Computed values

excess Cu atom in non-crystalline Ru₃₇Ta₃₇N₂₆, atom relaxed after insertion at the largest voids, unweighted mean over sites / PBEsol on r2SCAN geometries (remark: the same calculation in r2SCAN missed its lab check; a learned potential made the glass; single hops understate the barrier to diffusion) / barrier of the easiest single hop 1.10 eV / solution energy at the easiest hop's saddle (against bulk Cu) 2.12 eV
reaction cyclo[CH₂CH₂CH₂CH₂CH₂CH]* → cyclo[CH₂CH₂CH₂CH₂CHCH]* + H* on Al-terminated RuAl(100) / harmonic transition-state theory on r2SCAN+rVV10//rev-vdW-DF2 (remark: the same calculation in rev-vdW-DF2 missed its lab check on barriers) / log10 of the forward rate constant in s⁻¹ (200 °C) 0.9 / log10 of the forward rate constant in s⁻¹ (300 °C) 3.1 / log10 of the forward rate constant in s⁻¹ (400 °C) 4.6 / log10 of the backward rate constant in s⁻¹ (300 °C, per site at unit coverages) 9.2
bare NiAl(110), surface Ni atom (bonded to 8 Al and 6 Ni; 2.1 Å below the surface's top heavy atom; one of 8 alike) / r2SCAN ΔSCF on r2SCAN+rVV10 geometries (remark: its lab check passed, but had no case like this) / core-level Ni 2p3/2 binding energy (from the Fermi level, calibrated to one measured line) 852.83 eV / core-level Ni 2p3/2 binding-energy shift (relative to the substrate's own line) -0.05 eV / initial-state part of the Ni 2p3/2 shift (relative to the substrate's own line) 0.03 eV / final-state (screening) part of the Ni 2p3/2 shift (relative to the substrate's own line) -0.08 eV
monoclinic HfO₂, P_Hf center, charge state -1, off-center P, phonon-carrier scattering neglected, directionally averaged / HSE06 (partly with r2SCAN force constants) + T-matrix and Boltzmann transport (remark: the same calculation in r2SCAN missed its lab check on dopants that give free carriers; the defect's scattering is probably a little low; the host's anharmonic force constants fit less well than usual) / lattice thermal conductivity at 300 K (1e17 defects/cm³) 13.1 W/(m K) / lattice thermal conductivity at 300 K (1e18 defects/cm³) 13.0 W/(m K) / lattice thermal conductivity at 300 K (1e19 defects/cm³) 12.8 W/(m K) / lattice thermal conductivity at 300 K (1e20 defects/cm³) 10.9 W/(m K) / lattice thermal conductivity at 300 K (1e21 defects/cm³) 6.11 W/(m K)
amidine formation on Ru(101̄1) via Me-amd(ad) + NH₃(ad) → HMe-amd(ad) + NH₂(ad), HMe-amd: N,N'-dimethylacetamidine, Me-amd: N,N'-dimethylacetamidinate / harmonic transition-state theory on rev-vdW-DF2 (remark: this method missed its lab check on barriers; the barrier may be too low, as DFT didn't follow the whole path) / log10 of the forward rate constant in s⁻¹ (200 °C, per site at unit coverages) 2.8 / log10 of the forward rate constant in s⁻¹ (300 °C, per site at unit coverages) 4.2 / log10 of the forward rate constant in s⁻¹ (400 °C, per site at unit coverages) 5.3 / log10 of the backward rate constant in s⁻¹ (300 °C, per site at unit coverages) 6.1
atomic F adsorbed on diamond(111), with one H on each top C atom, adsorbate surface density 1.14 × 10¹⁸ m⁻² / RPBE-D3//r2SCAN+rVV10 (remark: not checked against measurements; the gap nearly closes, so it's sensitive to the cell and method; at best metastable, as a reacted form is lower in r2SCAN+rVV10) / adsorption energy (negative if bound) -1.82 eV / adsorption energy (against half a free F2 molecule) -0.84 eV
tetragonal TaP [I4₁md], suspended 0.6 nm diameter [100]-oriented nanowire, 6 atoms/cell, cell formula Ta₃P₃, 300 K, I ∥ wire axis / PBEsol + non-self-consistent spin-orbit coupling on rescaled r2SCAN geometries (remark: not checked against measurements) / ballistic conductance (Fermi level shifted by -0.2 eV) 4.98 G₀ / ballistic conductance (Fermi level shifted by -0.1 eV) 4.64 G₀ / ballistic conductance (Fermi level shifted by +0.1 eV) 4.72 G₀ / ballistic conductance (Fermi level shifted by +0.2 eV) 4.07 G₀
amorphous multicomponent oxide with In, Ga and Zn cations in a mole ratio of 2:1:1, O atom (neighbours In at 2.06 Å (which has 5 O), In at 2.13 Å (6 O), In at 2.15 Å (5 O); 2.97 Å from the defect) at an O vacancy (charge +2; the missing O was bonded to 1 In and 2 Ga; nearest metals In at 2.1 Å, Ga at 2.6 Å, Ga at 2.7 Å, Zn at 3.2 Å and In at 3.3 Å), broadening of 1 eV, energy axis shifted so the ZnO peak matches experiment / r2SCAN with a full core hole (remark: not checked against measurements; a learned potential made the glass) / peak cross-section of the O K-edge absorption (1st of 3 peaks) 0.90 Mb / peak cross-section of the O K-edge absorption (2nd of 3 peaks) 0.94 Mb / peak cross-section of the O K-edge absorption (3rd of 3 peaks) 0.41 Mb
CH₃CH(CH₃)NCHCHNC(CH₂)CH₃ on the mixed aluminum/cobalt-terminated CoAl (110) surface / rev-vdW-DF2 / longest C-C bond length within the adsorbate 1.53 Å / longest C-N bond length within the adsorbate 1.50 Å
the gas-phase ion-pair formation e⁻ + SiH3(NCO) → SiH2(NCO)⁺ + H⁻ + e⁻ / PBE0-D3(BJ)//ωB97X-D3(BJ) (remark: not checked against measurements) / thermochemical threshold energy at 0 K 10.79 eV
amorphous form of Ga₂O₃, Ga atom (neighbours O at 1.87, 2.00, 2.05 and 2.06 Å; H at 1.52 Å; nearest metal Ga at 3.03 Å; 1.52 Å from the defect) at an O vacancy holding one H (charge -1; as H on metal; the missing O was bonded to 3 Ga; nearest metals Ga at 1.1 Å, Ga at 1.6 Å, Ga at 2.5 Å, Ga at 3.1 Å and Ga at 3.4 Å) / r²SCAN (remark: such values missed their lab check; a learned potential made the glass; metals trap two of the electrons, and in HSE06 such forms are almost never as stable as charge +1) / quadrupole coupling C_Q of ⁷¹Ga -39.4 MHz / field-gradient asymmetry η 0.32
gaseous indium trichloride (InCl3), In atom (bonded to 3 Cl), in the isolated-molecule limit / r2SCAN on r2SCAN+rVV10 geometries / Bader charge of In (ground state) 1.59 e / Bader charge of In (with the core hole, counting its charge) 1.96 e
cubic Au [Fm3̄m], W_Au–Vac_Au, ground-state configuration along the migration path / RPBE (remark: the same calculation in PBEsol missed its lab check) / relaxation volume -9.4 Å³
amorphous SiO2 with 4.1 OH per nm², HfCl4 adsorbed on a full inhibitor layer of acetic acid (bound by AcOH + OH* → C2H3O2* + H2O; 3.4 per nm²), 1.45 nm² cell / transition-state theory on rev-vdW-DF2//r2SCAN+rVV10 (remark: not checked against measurements; one patch of a glass that a learned potential made; the slab has a lower form; with estimated vibrations) / Arrhenius activation energy of molecular desorption (250 °C) 1.11 eV / log10 of the rate constant of molecular desorption in s⁻¹ (150 °C) 4.5 / log10 of the rate constant of molecular desorption in s⁻¹ (250 °C) 7.1 / log10 of the rate constant of molecular desorption in s⁻¹ (350 °C) 8.8
atomic I adlayer on the Si-terminated ZrSi₂(021) surface (c < a < b), simulation cell of 0.92 nm² in the surface plane / harmonic free energies on RPBE//rev-vdW-DF2 (remark: not checked against measurements; rough, and ignores reactions) / equilibrium coverage (200 °C, under 10 Pa of I2) 4.4 per nm² / equilibrium coverage (300 °C, under 10 Pa of I2) 4.4 per nm² / equilibrium coverage (400 °C, under 10 Pa of I2) 4.4 per nm²
AlOF in amorphous form, reaction Al* + 3 F* + TMEDA(g) → Al vacancy + AlF3(TMEDA)(g) (TMEDA = tetramethylethylenediamine) at a top Al atom (originally bonded to 4 F and 2 O), after surface restructuring, in a cell of 1.39 nm² / r2SCAN+rVV10 (remark: not checked against measurements; one site of one small amorphous model) / overall reaction energy per atom removed 3.28 eV
otherwise clean Si(001)-2×1 with one As atom as the first atom's dimer partner, reaction H* + H* → H2(g) (recombinative desorption) at neighbouring atoms of two dimers in one row (Si-H and Si-H), 2.36 nm² slab cell / RPBE//r2SCAN+rVV10 (remark: not checked against measurements; a bare dimer is flat rather than buckled in some state) / reaction energy (to the separated products) 1.74 eV / reaction energy (to the adsorbed products, before desorption) 1.96 eV
gallium zinc oxide (amorphous, 5 Ga per 1 Zn), H atom (neighbours Ga at 1.55 Å (which has 3 O); nearest O at 2.71 and 2.76 Å) at an O vacancy holding one H (charge 0; as H on metal; the missing O was bonded to 3 Ga; nearest metals Ga at 1.9 Å, Ga at 1.9 Å, Ga at 2.0 Å, Ga at 3.6 Å and Zn at 3.7 Å) / LAK on r2SCAN geometries (remark: not checked against measurements; a learned potential made the glass; this form is never the stable one in HSE06) / isotropic ¹H hyperfine coupling 102 MHz / principal ¹H hyperfine value (smallest in size) 97.0 MHz / principal ¹H hyperfine value (middle in size) 98.0 MHz / principal ¹H hyperfine value (largest in size) 112 MHz
oxidation of the Si–Sn bond in the SiGeSn cluster model SiH₃-SnH₃ by H₂O₂ in aqueous solution, reactants plus 3 explicit H2O, etchant conc. 1 M, multistep oxidative route / ωB97M-V/C-PCM//B3LYP-D4 (remark: this method missed its lab check) / Gibbs energy of the reactant complex relative to the separated reactants (25 °C) 41.6 kJ/mol / Gibbs energy of the first transition state relative to the separated reactants (Si-O forms, Si-Sn breaks and H transfer, 25 °C) 100.7 kJ/mol / Gibbs energy of the intermediate relative to the separated reactants (with the bond broken and a new group on the center, 25 °C) 91.5 kJ/mol / Gibbs energy of the second transition state relative to the separated reactants (Sn-O forms, O-O breaks and 2 H transfers, 25 °C) 121.7 kJ/mol / Gibbs energy of the product complex relative to the separated reactants (25 °C) -413.1 kJ/mol
monoclinic (P21/c) HfO2 with Zr on 75% of the cation sites, stress-free, one quasi-random Zr24Hf8O64 cell / LDA / mean static permittivity (at fixed strain) 19.0 / lowest principal static permittivity (at fixed strain) 15.5 / middle principal static permittivity (at fixed strain) 19.7 / highest principal static permittivity (at fixed strain) 21.7
gaseous Si2, name: disilicon / B2GP-PLYP-D3(BJ)//ωB97X-D3(BJ) (remark: not checked against measurements) / vertical ionization energy 7.80 eV / vertical electron affinity 2.03 eV / anion vertical detachment energy 2.10 eV
one Sc atom on free-standing graphene with a six-atom hole (one ring) whose 6 rim atoms each carry one H / r2SCAN+rVV10 (remark: not checked against measurements) / barrier to pass through the sheet from where it lands 0.99 eV
rhombohedral Pb₂ZrTiO₆ [R3m], Ga_Ti center, chemical potentials referenced to the elemental phases / rev-vdW-DF2 with HSE06 band edges (remark: not checked against measurements) / formation energy with Fermi level in mid gap 4.19 eV / most stable charge with Fermi level in mid gap -1 e
the gas-phase dissociative electron attachment e⁻ + Al(CF3)Cl2 → Al(CF3)Cl + Cl⁻ / r2SCAN-D4//ωB97X-D3(BJ) (remark: not checked against measurements) / thermochemical threshold energy at 0 K 1.34 eV
aluminum- and silicon-doped Pca2_1 ZrO₂ with the two dopants on 6.25% and 3.12% of the cation sites respectively and 1.56% of the O sites vacant for charge compensation, zero stress, one Zr₂₉Al₂SiO₆₃ special quasirandom structure (SQS) / r²SCAN (remark: not checked against measurements; the polar phase is strongly distorted) / mean optical permittivity 4.87
gas-phase reaction P(tBu)Cl2 → PCl2 + tBu / PBE0-D3(BJ) / bond dissociation enthalpy at 298 K 254.0 kJ/mol / reaction entropy at 298 K and 1 bar 203 J/(mol K)
oxidative addition RhCl(CO)(g) + HCl(g) → RhHCl₂(CO)(g) / PW6B95-D3(BJ)//ωB97X-D3(BJ) (remark: the same calculation in ωB97M-V missed its lab check on transition metals' reaction enthalpies) / reaction enthalpy at 298 K -85.3 kJ/mol
gas-phase dissociative ionization e⁻ + ZnEt(iPr) → ZnEt⁺ + iPr + 2 e⁻ / ωB97M-V//ωB97X-D3(BJ) (remark: not checked against measurements) / thermochemical threshold energy at 0 K 9.56 eV
rutile TiO2 with 4 Al for Ti and 2 O vacancies in 16 formula units, lowest arrangement found, stress-free, space group C2/m / r2SCAN+rVV10 (remark: not checked against measurements) / mean bond length of Ti 1.909 Å / shortest bond of Ti 1.749 Å / effective coordination number of Ti 5 / largest displacement of Ti from its ideal site 0.40 Å / mean bond length of Al 1.897 Å / shortest bond of Al 1.873 Å
surface reaction SiCl₂* → SiCl* + Cl* on the Si-terminated MnP-type RhSi(011) surface (axes b < a < c) / optB88-vdW//rev-vdW-DF2 (remark: the same calculation in rev-vdW-DF2 missed its lab check) / activation barrier from the adsorbed reactant 0.30 eV / energy of the transition state relative to the gas-phase reactant -2.36 eV
CF₃C(O)CC(CF₃)O(ads) on Ir(111) / r2SCAN+rVV10//rev-vdW-DF2 (remark: the same calculation in rev-vdW-DF2 missed its lab check) / formation energy (against H2O(g), CH4(g), HF(g) and H2(g)) 9.33 eV
SiN* → N* + Si* on the Si-terminated C54-TiSi₂(111) surface / harmonic transition-state theory on r2SCAN+rVV10//rev-vdW-DF2 (remark: the same calculation in rev-vdW-DF2 missed its lab check on barriers; the surface itself rearranges) / log10 of the backward rate constant in s⁻¹ (300 °C, per site at unit coverages) 6.8